compound  symmetry  case  functional  remark  result
reaction H$_2$O* + I* → HI* + OH* on Si-terminated NiSi$_2$(111)  -  -  optB88-vdW//rev-vdW-DF2  not checked against measurements  Δ$_r$E for separately adsorbed species 0.17 eV
near-interface V_Si in the Si(001)/SiO$_2$ system, interface model 3  -  0.6 Å into the Si from interface 2, at a site bonded to 2 O + 2 Si  HSE06  one site in one model; this method missed its lab check  isotropic 29Si hyperfine splitting constant of the atom bearing the most spin density, in the +1 charge state -220.9 MHz
AlN  -  O at an interstitial site, in its lowest form at each charge  DD-r²SCAN  the same atoms are lower as another defect; not checked against measurements  charge-state transition level (+/0) referenced to the VBM 1.59 eV; pressure coefficient of the energy separation from the VBM up to the (+1/0) level -8 meV/GPa; pressure derivative of the (+1/0) level depth below the conduction-band minimum 52 meV/GPa
gaseous TeCl(SH)  -  name: chloro(sulfanyl)tellurium  B2GP-PLYP-D3(BJ)//ωB97X-D3(BJ)  not checked against measurements  vertical ionization energy 8.74 eV; adiabatic ionization potential 8.53 eV; electron affinity at the fixed neutral geometry 0.53 eV; adiabatic electron affinity EA_ad 2.01 eV; negative-ion vertical detachment energy 3.40 eV
Sr$_5$Al$_9$  R$\bar{3}$m  r2SCAN structure  PBEsol + Boltzmann transport with a constant mean free path  the same calculation in r2SCAN missed its lab check; so anisotropic that a polycrystal's value can lie far from the mean  single-band carrier concentration at 295 K from the absolute value of the mean R$_H$ 1.79 ×10²² cm⁻³; Hall mobility at 295 K normalized to a 1 nm mean free path 1.45 cm² V⁻¹ s⁻¹
aqueous-phase silicon–oxygen bond cleavage by HF$_2$⁻ in hydrogen silsesquioxane modeled as the SiH$_2$(OH)–OSiH$_3$ cluster  -  3 further explicit waters, etchant at 1 mol/L, associative path  LC-ωPBE-D3(BJ)/SMD//B3LYP-D4  this method missed its lab check  G$_{rel}$ of the reactant complex (RC) at 25 °C, with the infinitely separated reactants set to zero 23.9 kJ mol⁻¹; Gibbs free energy change at 25 °C from the separated reactants to transition state 1 (Si-F bond-forming step) 47.0 kJ mol⁻¹; free energy ΔG of the reaction intermediate referenced to infinitely separated reactants (adduct, 25 °C) 31.2 kJ mol⁻¹; relative Gibbs energy of the post-reaction complex (25 °C, separated reactants as zero) 13.1 kJ mol⁻¹
TiCu2P  I41/amd  r2SCAN structure  HSE06 + Boltzmann transport with a constant mean free path  not checked against measurements  orbital MR (B ⊥ I, Bλ = 100 T nm, three-axis average) 3.9 %; orbital MR (B ⊥ I, Bλ = 1000 T nm, three-axis average) 92 %; ordinary (orbital) longitudinal magnetoresistance averaged over three axes at a field–mean-free-path product of 100 T nm 1.2 %; ordinary (orbital) longitudinal magnetoresistance averaged over three axes at a field–mean-free-path product of 1000 T nm 22 %
quartz (SiO$_2$)  P3$_2$21  H-As pair (H$_\text{i}$–As$_\text{Si}$), charge -1, spin 1/2, about C1 symmetry, nucleus: Si with 4 O at 1.58 to 1.63 Å, 2.94 Å from the atom with the most spin  r²SCAN on HSE06 geometries  this charge is never the stable one  Voronoi spin population of the atom 0.010 electrons
InGaZnO$_4$ (amorphous, quench rate = 3 K/ps)  -  O atom (bonded to 3 Ga; 3.20 Å from the defect) at an O vacancy (charge 0; the missing O was bonded to 2 In and 1 Zn; nearest metals In at 1.8 Å, In at 1.9 Å, Zn at 2.0 Å, Ga at 3.0 Å and Zn at 3.4 Å)  r²SCAN  such values missed their lab check; a learned potential made the glass  C_Q(¹⁷O) 6.03 MHz; η (EFG) 0.49
WCl$_6$ adsorbed at the bare (100) facet of TiN  -  coverage 0.86 per nm², intact  r²SCAN+rVV10  this method missed its lab check; at best metastable, as a reacted form is lower in r2SCAN+rVV10  E$_{ad}$ (negative values indicate attraction to the surface) -4.71 eV
the gas-phase dissociation InEt2Cl → InEt2 + Cl  -  -  ωB97M-V//ωB97X-D3(BJ)  not checked against measurements  dissociation energy at 0 K 4.39 eV
dissociative electron capture by gaseous CoCl$_2$Br to give CoCl$_2$⁻ and atomic bromine  -  -  PBE0-D3(BJ)//ωB97X-D3(BJ)  not checked against measurements  thermodynamic energy threshold E$_{thr}$ at 0 K -1.00 eV